Task: estimate the RPBE ΔSCF on r2SCAN+rVV10 geometries result for a surface Ru atom (bonded to H and 12 Ru; 2.1 Å below the adsorbate-free surface's top heavy atom; one of 3 alike) beside intact adsorbed SiH2(NHtBu)2 on Ru(0001), with a full layer of H in fcc hollows (coverage 0.63 per nm²) (remark: its lab check passed, but had no case like this; at best metastable, as a reacted form is lower).
Answer: core-level Ru 3d5/2 binding energy (from the Fermi level, calibrated to one measured line) 280.03 eV and core-level Ru 3d5/2 binding-energy shift (relative to the substrate's own line) 0.03 eV

Q: What does PBEsol ΔSCF on r2SCAN+rVV10 geometries give for a Ru atom (bonded to 4 O, and to 2 O of the surface) of intact adsorbed RuO4 on hydroxylated ($\bar{1}$11) facet of m-HfO$_{2}$ bearing 2.3 terminal and 2.3 bridging OH groups plus 2.3 adsorbed H$_{2}$O per nm² (adsorption density 0.76 nm⁻²) (remark: its lab check passed, but had no case like this; its calibration, in a metal, may not carry over; a bond of the surface opens; less sure, as electrons probably drifted into a level that the hole pulls down; functionals disagree widely; less sure for a transition metal in a compound)?
A: The core-level Ru 3d5/2 binding energy (from the vacuum level of the adsorbate-free surface, calibrated to one measured line) is 291.34 eV.